ωB97X-D3(BJ) gives gaseous Nb(O)Et3⁺ (doublet, rearranged, cation of: triethyloxoniobium) an interatomic distance d(Nb-O) of 1.666 Å and a shortest Nb–C interatomic distance of 2.134 Å.